| Compound | Symmetry | Case | Method | Result |
|---|---|---|---|---|
| Ni4SiP | Pmn21, No. 31 | (120) slab | learned potential, on a structure that it relaxed and DFT didn't | hydrogen adatom adsorption energy E_ad predicted by an ML potential on its own relaxed structure -0.46 eV |
| ZrPt2P2 | P-3m1, No. 164 | (0001) slab | learned potential, on a structure that it relaxed and DFT didn't | hydrogen adatom adsorption energy E_ad predicted by an ML potential on its own relaxed structure 0.11 eV; E_ads(OH) from MLIP relaxation 0.87 eV; hydrogen adsorption energy minus OH adsorption energy, relaxed and evaluated with a machine-learning interatomic potential -0.76 eV |
| Ti5Te2S2 | C2/m, No. 12 | (101) slab | learned potential, on a structure that it relaxed and DFT didn't | hydrogen adatom adsorption energy E_ad predicted by an ML potential on its own relaxed structure -0.45 eV; sulfur adatom adsorption energy E_ad predicted by an ML potential on its own relaxed structure -1.33 eV; MLIP adsorption energy difference (H minus S) at MLIP-optimized geometries 0.88 eV |
| Co2FeSi | Fm-3m, No. 225 | (210) slab | learned potential, on a structure that it relaxed and DFT didn't | hydrogen adatom adsorption energy E_ad predicted by an ML potential on its own relaxed structure -0.82 eV; nitrogen adatom adsorption energy E_ad predicted by an ML potential on its own relaxed structure -0.71 eV; MLIP adsorption energy difference (H minus N) at MLIP-optimized geometries -0.10 eV |
| Mg3Cu5As4 | Pm, No. 6 | (100) slab | learned potential, on a structure that it relaxed and DFT didn't | hydrogen adatom adsorption energy E_ad predicted by an ML potential on its own relaxed structure -0.25 eV; E_ads(CH3) from MLIP relaxation 0.30 eV; hydrogen adsorption energy minus CH3 adsorption energy, relaxed and evaluated with a machine-learning interatomic potential -0.55 eV |
| CoNiGa3 | P3m1, No. 156 | (10-10) slab | learned potential, on a structure that it relaxed and DFT didn't | hydrogen adatom adsorption energy E_ad predicted by an ML potential on its own relaxed structure -0.36 eV; E_ads(CH3) from MLIP relaxation 0.43 eV; hydrogen adsorption energy minus CH3 adsorption energy, relaxed and evaluated with a machine-learning interatomic potential -0.79 eV |
| MgPtSi | Pnma | (101) surface | learned potential, on a structure that it relaxed and DFT didn't | hydrogen adatom adsorption energy E_ad predicted by an ML potential on its own relaxed structure -0.13 eV; E_ads(CH3) from MLIP relaxation 0.35 eV; hydrogen adsorption energy minus CH3 adsorption energy, relaxed and evaluated with a machine-learning interatomic potential -0.49 eV |
| TbRe4Si2 | Cmmm | (010) surface | PET-MAD, on a structure that it relaxed and DFT didn't | hydrogen adatom adsorption energy E_ad predicted by an ML potential on its own relaxed structure -0.68 eV; nitrogen adatom adsorption energy E_ad predicted by an ML potential on its own relaxed structure -0.08 eV; MLIP adsorption energy difference (H minus N) at MLIP-optimized geometries -0.60 eV |
| NiAs-type NiBi | P63/mmc, No. 194 | (21-30) slab | learned potential, on a structure that it relaxed and DFT didn't | hydrogen adatom adsorption energy E_ad predicted by an ML potential on its own relaxed structure -0.41 eV; oxygen adatom adsorption energy E_ad predicted by an ML potential on its own relaxed structure 0.90 eV; MLIP adsorption energy difference (H minus O) at MLIP-optimized geometries -1.31 eV |
| Co2NiGa3 | P21/m, No. 11 | (010) slab | learned potential, on a structure that it relaxed and DFT didn't | hydrogen adatom adsorption energy E_ad predicted by an ML potential on its own relaxed structure -0.31 eV; E_ads(CH3) from MLIP relaxation 0.86 eV; hydrogen adsorption energy minus CH3 adsorption energy, relaxed and evaluated with a machine-learning interatomic potential -1.16 eV |
| RuGe | Pm-3m, No. 221 | (110) slab | learned potential, on a structure that it relaxed and DFT didn't | hydrogen adatom adsorption energy E_ad predicted by an ML potential on its own relaxed structure -0.20 eV; E_ads(CH3) from MLIP relaxation 0.75 eV; hydrogen adsorption energy minus CH3 adsorption energy, relaxed and evaluated with a machine-learning interatomic potential -0.95 eV |
| AcPd2Al | Pnma, No. 62 | (101) slab | PET-MAD, on a structure that it relaxed and DFT didn't | hydrogen adatom adsorption energy E_ad predicted by an ML potential on its own relaxed structure -0.68 eV; nitrogen adatom adsorption energy E_ad predicted by an ML potential on its own relaxed structure -1.07 eV; MLIP adsorption energy difference (H minus N) at MLIP-optimized geometries 0.39 eV |